Simulation summary

## Ca3YAl8 in P3m1, Sc substituting for Ca (next to 12 Al and 4 Ca), 1 in 9
r²SCAN results
substitution energy: -0.3 eV

## trigonal Sr6PdNi in P-31c, no. 163, platinum substitutional on palladium (Pt_Pd), 1/4 substitution
SevenNet-0 (machine-learned potential) results
substitution energy: -0.7 eV

## kesterite-type copper zinc tin selenide, aluminum substitutional on copper (Al_Cu) (site 1 of 2), 1/8 substitution
HSE06 results
remark: doubtful: it includes the strain energy of another functional's geometry
substitution energy: 0.7 eV

## trigonal NbSnS2Se2 in P-3m1, no. 164, aluminum substitutional on tin (Al_Sn), 1/4 substitution
SevenNet-0 (machine-learned potential) results
remark: doubtful: it includes the strain energy of another functional's geometry
substitution energy: -1.6 eV